First-principles data

r²SCAN gives a missing phosphorus atom (VP) in ZB indium monophosphide (charge +1, atom: In with 3 P at 2.60 to 2.65 Å and 1 In at 3.27 Å, 2.1 Å from the defect) (remark: the vacancy's electrons may be shared out unevenly) a Bader charge of In (ground state) of 0.55 e and a change in the Bader charge of In (from the perfect crystal) of -0.27 e.
r2SCAN+rVV10 predicts that single In atom on freestanding pristine monolayer TiS2 in the 1T phase (at its adsorption site) has a Bader charge of In of 0.76 e, a Hirshfeld moment of In of 0.00 μB, a net spin moment of 0 μB and a shortest In-S distance of 2.83 Å.
r²SCAN gives selenium at the oxygen position (SeO) in bixbyite indium sesquioxide (q = 0) a Bader charge of In (one atom 2.4 Å from the defect's centre) of 1.79 e, a Bader charge of In (mean over 2 atoms 2.5 Å from the defect's centre) of 1.82 e, a Bader charge of In (one atom 2.6 Å from the defect's centre) of 1.81 e, a Bader charge of O (one atom 2.8 Å from the defect's centre) of -1.28 e, a Bader charge of O (one atom 2.9 Å from the defect's centre) of -1.29 e and a Bader charge of O (mean over 3 atoms 3.1 Å from the defect's centre) of -1.29 e.
r2SCAN+rVV10 predicts that one In atom on free-standing monolayer 1H-MoSe2 with a vacancy of one Mo and all its six Se neighbours (where it lands) has a Bader charge of In of 0.04 e, a Hirshfeld moment of In of 0.04 μB, a net spin moment of 1 μB and a shortest In-Mo distance of 3.06 Å.
r2SCAN+rVV10 gives lone indium adatom on suspended monolayer 1H-MoS2 with a molybdenum monovacancy (at its adsorption site) a Bader charge of In of 0.74 e, a Hirshfeld moment of In of 0.01 μB, a net spin moment of 1 μB and a shortest In-S distance of 2.71 Å.
r2SCAN on r2SCAN+rVV10 geometries predicts that a surface In atom (bonded to 4 O, and to Cl of the adsorbate; 1.1 Å below the adsorbate-free surface's top heavy atom) beside intact adsorbed Si2Cl6 on clean amorphous InGaZnO4 surface (adsorbed at an areal density of 0.86/nm²) (remark: one small patch, and a learned potential made the glass; at best metastable, as a reacted form is lower) has a Bader charge of In (ground state) of 1.86 e and a Bader charge of In (with the core hole, counting its charge) of 2.29 e.
r²SCAN gives a single In impurity in OSG (SiCOH) with a CH3/Si ratio of 1 (q = +1, cell-to-cell mean) (remark: the glass is a bond-switching model) a Bader charge of In (at the transition state of migration) of 0.88 e, a net spin moment (at the transition state of migration) of 0 μB, a distance from In to its nearest atom (at the transition state of migration) of 2.52 Å and a strain energy of the glass (at the transition state of migration) of 0.69 eV.
r2SCAN on r2SCAN+rVV10 geometries predicts that an In atom (in Cl2In; bonded to 2 Cl, and to Co and 2 Si of the surface) of reacted InCl3 (split into Cl2In (on Co and Si) and Cl (on Co and Si)) on pristine CoSi2(111) terminated by a complete Si–Co–Si triple layer (adsorbed at an areal density of 0.91/nm²) (remark: other products may be lower) has a Bader charge of In (ground state) of 1.02 e, a Bader charge of In (with the core hole, counting its charge) of 1.08 e and an adsorbate's gain of Bader electrons with the core hole (which overstates the charge transfer) of 0.91.